## hydroxylated monoclinic ZrO2(-111) surface (4.5 bridging OH/nm²), surface Zr atom (bonded to 6 O, and to N of the adsorbate; 1.6 Å below the adsorbate-free surface's top heavy atom) beside intact adsorbed SiH2(NHtBu)2, at a coverage of 0.75/nm²
HSE06 ΔSCF on r²SCAN+rVV10 geometries results
remark: its lab check passed, but had no case like this; a bond of the surface opens; less sure for a transition metal in a compound
Zr 3d5/2 BE shift from the substrate signal: -0.19 eV